Simulation summary

Q: What does DFT (r2SCAN) give for the (110) surface of ScNi2In (Fm-3m) (remark: on (110), nearest to Ni)?
A: The dissociative chemisorption energy of CH4 with fragments on neighbouring sites at the r²SCAN level is 0.06 eV.

Task: estimate the DFT (r2SCAN) result for the (103) surface of tetragonal NdNi2Ge2 (I4/mmm) (remark: on (103), nearest to Ni).
Answer: dissociative chemisorption energy of CH4 with fragments on neighbouring sites at the r²SCAN level 1.11 eV